a-GaZnO (Ga:Zn = 1:5), Zn atom (bonded to 4 O; 2.75 Å from the defect) at an O vacancy holding one H (charge +1; as H on metal; the missing O was bonded to 1 Ga and 2 Zn; nearest metals Zn at 1.7 Å, Zn at 1.9 Å, Ga at 2.4 Å, Zn at 2.8 Å and Zn at 2.8 Å) by LAK on r2SCAN geometries (remark: such values missed their lab check; a learned potential made the glass) -> electric quadrupole interaction constant C_Q(⁶⁷Zn) -15.0 MHz